Calculated properties

GaIr3Y2 in P6_3/mmc | r2SCAN+SOC | density of states N(E) averaged over approximately EF ± 0.4 eV 0.637 states/eV per atom
Hf6P2Pt(10-10) surface in P-62m, 12.7 Å film | r²SCAN | density of states N(E) averaged over approximately EF ± 0.2 eV 0.796 states/eV per atom
Cl6Mn2Pb in P-31m | r²SCAN | maximum local spin moment 4.566 μB
SrInP, (100) film, about 7 Å thick (on the ordered crystal's own axes), with Ba for the outermost Sr | HSE06 (remark: doubtful) | density of states N(E) averaged over approximately EF ± 0.2 eV 0.389 states/eV per atom
GeSiSn2 in Cm | HSE06 (remark: doubtful: the average over energy may be far from the value at the Fermi level itself, and can even change the other way) | density of states N(E) averaged over approximately EF ± 0.4 eV 0.018 states/eV per atom
V4W(0001) surface in R-3m, 13.0 Å film | GGA-PBEsol | density of states N(E) averaged over approximately EF ± 0.2 eV 1.449 states/eV per atom
AlGa4In2Sb7 in Imm2, H_i^{0}, 28-atom cell | r²SCAN | largest displacement magnitude among host-lattice atoms 0.531 Å
Al3Sc2Zn in P6_3/mmc | HISS | calculated bandgap energy 0.0 eV
Ca2O7Ru2 in I4_1/amd, Zn_Ru, 1 in 8 | r2SCAN+rVV10 | density of states N(E) averaged over approximately EF ± 0.4 eV 0.678 states/eV per atom
AlB4N5 in Imm2, Al_B^{0} (site 2 of 2), 50-atom cell, from the pure elements | r²SCAN (remark: doubtful: the cell isn't fully relaxed) | ΔEf 1.0 eV
L12 AuCu3, In_Cu, 16.7% In | GGA-PBEsol | density of states N(E) averaged over approximately EF ± 0.4 eV 0.296 states/eV per atom
AlNV2(11-20) surface in P6_3/mmc, 4.3 Å film | r2SCAN+D3(BJ) | density of states N(E) averaged over approximately EF ± 0.2 eV 0.475 states/eV per atom
Cl5Cs2MoO in I4mm | HSE06 | magnetic moment per atom 0.1 μ_B/atom
Ag3RbS2 in C2/m, I_S (site 2 of 2), 1 in 12 | GGA-PBEsol | lattice parameter a 15.92 Å | b 4.215 Å | c lattice constant 8.800 Å | average nearest-neighbor distance at the 4-coordinate dopant site 3.025 Å | lattice volume change on a per-atom basis 2.594 %
Ga5P2Sb3(1 0 0) surface in Imm2, 4.1 Å film | PET-OMat-S (machine-learned potential) | surface energy σ 0.4 J m⁻²
Fe7Si(1 0 0) surface in I4/mmm, 3.9 Å film | HSE06 | density of states N(E) averaged over approximately EF ± 0.2 eV 0.399 states/eV per atom | spin polarization ratio near the Fermi energy -34.45 % | maximum local spin moment 3.108 μB